DFT results

β-Si3N4(0001) with 6.0 NH2 and 6.0 NH per nm², surface N atom (bonded to 3 Si; 1.2 Å below the surface's top heavy atom; one of 3 alike) | r2SCAN ΔSCF on r2SCAN+rVV10 geometries (remark: its lab check passed, but had no case like this) | core-level N 1s binding energy (from the vacuum level, calibrated to one measured line): 400.59 eV | core-level N 1s binding-energy shift (relative to the substrate's own line): 0.17 eV | initial-state part of the N 1s shift (relative to the substrate's own line): -0.10 eV | final-state (screening) part of the N 1s shift (relative to the substrate's own line): 0.27 eV